Simulation summary

| compound | system | theory | remark | result |
|---|---|---|---|---|
| SiH$_3$SiH$_2$ adsorbed on Rh(111) precovered with 2.5 Me-amd per nm² | 1.57 nm² cell, Me-amd: N,N'-dimethylacetamidinate | RPBE//rev-vdW-DF2 | the same calculation in rev-vdW-DF2 missed its lab check on clean surfaces; an adsorbate has partly split | ΔE$_f$ [SiH$_4$(g)/H$_2$(g) reference] -1.93 eV |
| interstitial O near SiO$_2$ on the (0001) and (000-1) faces of 4H-SiC | 2.0 Å into the amorphous SiO2 from interface 2, the C face, (000-1), of 4H-SiC against SiO2, bonded to 1 O + 1 Si at charge 0, bonded to 2 Si at charge -2, Fermi level at the VBM of 4H-SiC, against O2 molecules | HISS | one site in one model; its rebonding leaves an atom further out short of a bond; its depth differs with its charge; not checked against measurements | defect formation energy in charge state -1 2.71 eV |
| CH3C(CH)CHC(CH2)CH3 adsorbed on Ru(10-15) precovered with 13.3 O per nm² | 1.35 nm² cell | rev-vdW-DF2 | this method missed its lab check on clean surfaces; the layer rearranges into a higher form than its reference, and a lower one may exist; the search may have missed a lower arrangement of the layer | ΔE$_f$ [CH$_4$(g)/H$_2$(g) reference] 6.83 eV; adsorption energy relative to that on the clean surface (positive = destabilized) 2.66 eV |
| CF2C(O)O adsorbed on Ir(100) | - | RPBE//rev-vdW-DF2 | the same calculation in rev-vdW-DF2 missed its lab check | ΔE$_{form}$ (ref. H$_2$O(g), CH$_4$(g), HF(g), H$_2$(g)) 5.35 eV |